DFT results

formula, symmetry, case, method, plasma energy of the free electrons [eV]
Sc2RhIn, P4/mmm, -, "r2SCAN+rVV10, from the optical spectrum", 4.12
Y2CuGe4, No. 38, -, "r2SCAN+rVV10, from the optical spectrum", 4.04
Ti2Cu3, No. 129, -, "r2SCAN+rVV10, from the optical spectrum", 3.04
Sc4BSe3, No. 65, -, "r2SCAN, from the optical spectrum", 3.32
ordered Zr0.5Ti0.5Pt3, No. 194, -, "r2SCAN, from the optical spectrum", 1.78
Zr5Te4, I4/m, -, "r2SCAN, from the optical spectrum", 2.49
Sr2Zn5Si3, No. 99, -, "r2SCAN, from the optical spectrum", 4.08
ZrRhCu, No. 63, -, "r2SCAN, from the optical spectrum", 3.95
Er3InN, Pm-3m, -, "r2SCAN, from the optical spectrum", 3.33
Tm2Co3Ga9, Cmcm, -, "r2SCAN, from the optical spectrum", 3.02
LiY12Co6, No. 204, -, "r2SCAN, from the optical spectrum", 1.59
IrCu2Al7, No. 128, -, "r2SCAN, from the optical spectrum", 3.34
Rh3Al4, No. 166, -, "r2SCAN+D4, from the optical spectrum", 5.48
TaNb3Te8, P2/m, -, "r2SCAN, from the optical spectrum", 2.18
SmCu2Si2, No. 139, "wavelength: 633, thickness: 10", "r2SCAN, from the optical spectrum", 5.26
Hf4C3N, No. 166, -, "r2SCAN, from the optical spectrum", 4.75